First-principles data

Formula	Space group	System	Functional	Surface energy γ [J/m^2]
UV2O7(SeO3)	P-1, No. 2	(10-1)-oriented surface	r2SCAN+rVV10	0.16